With PBE0-D3(BJ), we obtain for the gas-phase reaction TaF4(OiPr) → TaHF4 + Me2CO (remark: not checked against measurements) a reaction enthalpy ΔH_r at T = 298 K of 218.4 kJ/mol and an entropy change of the reaction at 298 K and 1 bar of 161 J/(mol K).

With ωB97M-V//ωB97X-D3(BJ), we obtain for the gas-phase ligand exchange In(CH3)3 + SiH3N(CH3)2 → In(N(CH3)2)(CH3)2 + SiH3CH3 (remark: not checked against measurements) an enthalpy change of the reaction at 298 K of 6.1 kJ/mol, a molar Gibbs energy change on reaction at 100 °C and a pressure of 1 bar of 17.6 kJ/mol, a molar Gibbs energy change on reaction at 200 °C and a pressure of 1 bar of 20.5 kJ/mol, a molar Gibbs energy change on reaction at 300 °C and a pressure of 1 bar of 23.3 kJ/mol and a molar Gibbs energy change on reaction at 400 °C and a pressure of 1 bar of 26.2 kJ/mol.